Simulation summary

Within r²SCAN, Sr3NiIrO6 [No. 167] (remark: the magnetic order is undecided) is found to have a magnetic moment of 0.0 μB/atom.

FeIn(BO3)2 [No. 148] was studied in r2SCAN+U, where its crystallographic density Dx equals 4.91 g/cc and its formation energy ΔEcp relative to the most competing phases equals 3 meV atom⁻¹.

Within strained cells' levels (r2SCAN, without spin-orbit coupling), Sr2GeO4 (strontium orthogermanate) [No. 14] is found to have a deformation potential constant E1 for electrons of 3.9 eV.

FeTiTe [No. 216] was studied in GGA-PBEsol, where its formation energy per atom equals -0.6 eV/atom.

ordered AgGaSe0.5S1.5 [No. 5] (temperature: 600, bands: hse06, carriers: holes, doping: 19) was studied in perturbation theory (r2SCAN), where its electronic contribution to the dielectric constant as entered in AMSET equals 6.6.

Within r²SCAN, the (100) face of K2MnCr2S6 [No. 8] (remark: may be polar) is found to have a surface formation energy of 0.4 J/m².

Within r²SCAN, NaMn2(PO4)(P2O7) [No. 15] is found to have a bulk modulus B0 of 88 GPa.

The (010) face of Cu2SiSe3 [No. 9] was studied in r2SCAN+D4, where its ionisation energy equals 5.1 eV.

Within HSE, K2Zn6O7 [No. 136] is found to have a calculated minimum direct band gap of 2.56 eV.

The (10-12) surface of GeSiTe3 [P-31m] was studied in r2SCAN+D4, where its E_vac − EF equals 4.8 eV.

Tb2Te3 [Fddd] was studied in HSE (remark: 4f levels left out), where its calculated energy gap equals 1.2 eV.

Within DD-r2SCANH with spin-orbit coupling, Sr2Ca2Sb2O [No. 139] is found to have a calculated energy gap of 1.6 eV.